First-principles data

compound	space group	method	electrical resistivity along the a axis at 300 K [micro-ohm cm]	ρ (I ∥ c) at 300 K [micro-ohm cm]
Sn4P3	R-3m, No. 166	PBEsol + spin-orbit coupling	15	35